Within ωB97X-D3(BJ), the homogeneous gas reaction in which IrH(PF₃)₃ oxidatively adds H₂O to afford IrH₂(OH)(PF₃)₃ is found to have a distance in the product between the formerly bonded O and H atoms of 2.68 Å, a Mayer bond order (MBO) of the cleaved O–H bond in the product of 0.00, a length of the newly formed Ir–O bond in the product of 2.07 Å, a Mayer bond order (MBO) of the newly formed Ir–O bond in the product of 0.67, a length of the newly formed Ir–H bond in the product of 1.62 Å and a Mayer bond order (MBO) of the newly formed Ir–H bond in the product of 0.79. Within ωB97X-D3(BJ), the gas-phase oxidative addition Mo(EtCp)2 + CH3OH → MoH(CH3O)(EtCp)2 is found to have a distance in the product between the formerly bonded O and H atoms of 2.42 Å, a Mayer bond order (MBO) of the cleaved O–H bond in the product of 0.00, a length of the newly formed Mo–O bond in the product of 2.03 Å, a Mayer bond order (MBO) of the newly formed Mo–O bond in the product of 0.72, a length of the newly formed Mo–H bond in the product of 1.65 Å and a Mayer bond order (MBO) of the newly formed Mo–H bond in the product of 0.86. Within ωB97X-D3(BJ), the transition state of the gas-phase oxidative addition NbHCp2 + H2O → NbH2Cp2(OH) (singlet path) is found to have a d(O–H) of the breaking bond of 1.35 Å, a MBO(O–H) for the breaking bond of 0.28, an incipient Nb–O bond distance of 2.25 Å, a Mayer's bond order for the nascent niobium-oxygen bond of 0.56, an incipient Nb–H bond distance of 1.76 Å and a Mayer's bond order for the nascent niobium-hydrogen bond of 0.56. the gas-phase abstraction SiH(N(CH3)2)3 + O → SiH(N(CH2)(CH3))(N(CH3)2)2 + OH was studied in ωB97X-D3(BJ), where its new O–H bond length in the second product equals 0.98 Å, its MBO(O–H) for the new bond in the second product equals 0.99 and its Hirshfeld (stockholder) charge on the second product's O atom equals -0.17 e.